Calculated properties

Calculations on MgZnS2 in P3m1 with PBEsol yield a min. optical phonon freq. at Γ (imag. as negative) of 74.23 cm⁻¹.